First-principles data

Within r²SCAN+rVV10, monolayer Sn2SeTe in the SnS structure, Sn and Se on top, Sn and Te at the bottom (relaxed from a polar start) (remark: not checked against measurements) is found to have a min. Sn-Se bond length (Sn CN 5) of 2.69 Å, a max d(Sn-Se) for CN(Sn) = 5 of 3.54 Å, a min. Sn-Te bond length (Sn CN 5) of 2.91 Å and a max d(Sn-Te) for CN(Sn) = 5 of 3.33 Å.